{"compound": "orthorhombic Sr2Ge(100)/cubic KBr(110)", "method": "r2SCAN+rVV10", "interface separation energy [J m⁻²]": 0.484, "smallest cross-interface atomic separation [Å]": 3.06, "interface dipole potential step ΔV [eV]": 0.260}
{"compound": "vertical PbO/PdS2 heterostructure of monolayers", "method": "r2SCAN+rVV10", "interface binding energy [meV/Å²]": 13.7, "d_interlayer [Å]": 3.38, "potential step due to the interface dipole [eV]": -0.224}
{"compound": "rhombohedral CuGaO2(11-20)/orthorhombic CaH2(001)", "method": "r2SCAN+rVV10", "interface separation energy [J m⁻²]": 1.22, "smallest cross-interface atomic separation [Å]": 1.59, "interface dipole potential step ΔV [eV]": 1.27}
{"compound": "film of zinc-blende BeTe(110) on triclinic Ca2V2O7(001)", "method": "r2SCAN+rVV10 with HSE06 band edges", "valence-band edge of BeTe above that of Ca2V2O7 [eV]": 3.63, "conduction-band edge of BeTe above that of Ca2V2O7 [eV]": 1.51}
{"compound": "film of orthorhombic BeSiN2(100) on cubic CoO(100)", "method": "r2SCAN+rVV10 with HSE06 band edges", "valence-band edge of BeSiN2 above that of CoO [eV]": -0.926, "conduction-band edge of BeSiN2 above that of CoO [eV]": 1.96}
{"compound": "fcc Al(111)/rhombohedral Bi2Te2Se(0001)", "method": "r2SCAN+rVV10", "smallest cross-interface atomic separation [Å]": 2.90, "interface dipole potential step ΔV [eV]": -0.208}
{"compound": "Fm-3m Li2Te(111) on P4mm BaTiO3(210)", "method": "r2SCAN+rVV10", "interface separation energy [J m⁻²]": 0.940, "smallest cross-interface atomic separation [Å]": 1.77, "interface dipole potential step ΔV [eV]": 0.192}
{"compound": "cubic KBr(110)/zircon-type CaCrO4(100)", "method": "r2SCAN+rVV10", "interface separation energy [J m⁻²]": 0.524, "smallest cross-interface atomic separation [Å]": 2.48, "interface dipole potential step ΔV [eV]": -0.913}
{"compound": "film of rhombohedral BaGeF6(11-20) on rhombohedral BaSnF6(11-20)", "method": "r2SCAN+rVV10 with HSE06 band edges", "valence-band edge of BaGeF6 above that of BaSnF6 [eV]": 0.616, "conduction-band edge of BaGeF6 above that of BaSnF6 [eV]": 1.42}
{"compound": "Nb2V", "space_group": "I4/mmm", "system": "(105) surface", "method": "DFT-r2SCAN", "vacuum work function [eV]": 4.02}
{"compound": "P21/c Sr2B2O5(101) on R-3c Al2O3(01-12)", "method": "r2SCAN+rVV10 with HSE06 band edges", "valence-band edge of Sr2B2O5 above that of Al2O3 [eV]": 0.0235, "conduction-band edge of Sr2B2O5 above that of Al2O3 [eV]": -2.00}
{"compound": "fcc Cu(110)/tetragonal Mo5Ge3(110)", "method": "r2SCAN+rVV10", "interface separation energy [J m⁻²]": 3.75, "smallest cross-interface atomic separation [Å]": 2.35, "work function of Cu minus that of Mo5Ge3 [eV]": 0.00860}